formula, space group, method, remark, enthalpy of formation [eV per atom]
triclinic Cu2InScSe3S, P1, r2SCAN+SOC, doubtful: it includes the strain energy of another functional's geometry, -0.88
monoclinic SnSi4C3Ge2, Cm, PET-OMAD-S (machine-learned potential), -, 0.22
KAg3HfSe4, P-43m, PBEsol+SOC, -, -0.68
cubic lithium copper titanium sulfide (LiCu3TiS4), P-43m, PBEsol, -, -0.87
rhombohedral intermetallic BaPdAgCd, R3m, HSE06, -, -0.47
monoclinic Li3AgGe2O6, P2_1, HSE06, -, -1.66
orthorhombic intermetallic Mg3Zn2Cu, Cmmm, r2SCAN, -, -0.07
monoclinic MgZn3S2SeTe, Pm, PET-OMat-S (machine-learned potential), -, -0.77